formula	space group	system	functional	remark	result
4H-SiC	-	magnesium-scandium pair (Mg_Si–Sc_Si), 4H polytype, charge +1, spin 2, on the hexagonal site of Si and the quasi-cubic site of Si, about Cs symmetry, nucleus: Sc with 5 C at 2.09 to 2.87 Å, part of the defect, 2.16 Å from the atom with the most spin	DD-PBE0 on HSE06 geometries	the ground state is unsure	net spin within the atom's Voronoi cell 0.134 electrons
polar orthorhombic HfO₂	Pca2₁, orthorhombic	zirconium-vacancy pair (Zr_Hf–Vac_O), charge -1, spin 1/2, on the O site with 4 Hf at a mean 2.18 Å, about C1 symmetry, nucleus: Hf with 6 O at 2.05 to 2.22 Å, 3.22 Å from the atom with the most spin	DD-PBE0 on HSE06 geometries	the electron may be partly the host's own	net spin within the atom's Voronoi cell 0.086 electrons
HfZrO4	Pc	C on O's site next to Y on Hf's site, polar orthorhombic phase, Hf and Zr in alternate (001) planes, charge 0, spin 1/2, on the O site with 2 Hf and 2 Zr at a mean 2.19 Å, about C1 symmetry, nucleus: Zr with 7 O at 1.99 to 2.28 Å, 4.54 Å from the atom with the most spin	DD-PBE0 on HSE06 geometries	this charge is never the stable one	net spin within the atom's Voronoi cell 0.005 electrons
diamond cubic Si	-	germanium-sulfur pair (Ge_Si–S_Si), charge +1, spin 1/2, about C3v symmetry, nucleus: Si with 4 Si at 2.35 to 2.36 Å, 3.87 Å from the atom with the most spin, mean of 6 alike	hybrid DFT (HSE06)	-	net spin within the atom's Voronoi cell 0.006 electrons; s contribution to the site's PAW-sphere spin magnetisation 0.001 electrons; integrated p spin density inside the atomic PAW sphere 0.001 electrons